Li3CrNp2Se6 in C2/m was studied in DFT-r2SCAN, where its μ_0M_s equals 0.47 T.

NbHf4ScSi4 in P4/m was studied in DFT-r2SCAN, where its μ_0M_s equals 0.048 T and its spin polarization at EF equals 6 %.